Computed values

r2SCAN's bands fitted to HSE06's (with spin-orbit coupling) gives Ag2PdO2 (Immm) (temperature: 300, bands: hse06, carriers: electrons, doping: 19) an E_CBM − E_VBM of the bands used (HSE06+SOC) of 1.10 eV.

HSE predicts that PtSiS (P213) has a calculated direct gap Eg^dir of 2.24 eV, a bandgap calculated with spin–orbit coupling (SOC) of 2.00 eV, a D_calc of 8.80 g/cm³ and a formation energy ΔEcp relative to the most competing phases of 36 meV/atom.

r²SCAN predicts that Mg6Cd2SeS7 (P-4m2) has a maximum directional lattice thermal conductivity at room temperature from the Boltzmann transport equation with r2SCAN of 11.03 W m-1 K-1.

r2SCAN+U predicts that La2TiVO6 (P21/c) has a bulk modulus K of 165 GPa.

r2SCAN+rVV10 gives Ag2SiS3 (Cmc21) a rigidity modulus of 14 GPa and an elastic modulus of 38 GPa.

r2SCAN+U predicts that NaCuO2 (Pnnm) has a net spin moment of 0.00 μB per atom.

r²SCAN gives YCuPO (P4/nmm) a net spin moment of 0.00 μB per atom.

TASK predicts that K2Ge2O3 (R-3m) has a calculated Eg^dir − Eg (TASK) of 0.00 eV.